Calculated properties

N2H4* → 2 NH2* on O-precovered Ru(0001) (5.9 O/nm²), 1.02 nm² cell; harmonic transition-state theory on r²SCAN+rVV10//rev-vdW-DF2 (remark: the same calculation in rev-vdW-DF2 missed its lab check on clean surfaces' barriers); decadic logarithm of the forward rate coefficient in s⁻¹ at 200 °C 8.5; decadic logarithm of the forward rate coefficient in s⁻¹ at 300 °C 9.3; decadic logarithm of the forward rate coefficient in s⁻¹ at 400 °C 9.9; 300 °C reverse rate constant per site at unit coverages, log10(k/s⁻¹) -0.5